DFT results

PET-OMat-S+D3(BJ) (machine-learned potential) run on ordered Al₀.₂₅Ga₀.₇₅Te, sheet finished: energy of mixing from AlTe and GaTe as such sheets = -10.11 meV/atom